Calculated properties

crystal & space group & system & theory & remark & highest zone-center phonon frequency [cm⁻¹] \\
\hline
LiNi$_{7}$ & Fm$\bar{3}$m & on the lattice of PtNi7 & PBEsol & without LO-TO splitting & 448 \\